LDA run on Au1 Ba1 Ge1 (space group P6_3/mmc) finished: E_form = -0.68 eV per atom
PBEsol run on Cd1 Li2 S4 Sn1 (space group I-42m) finished: E_form = -0.87 eV per atom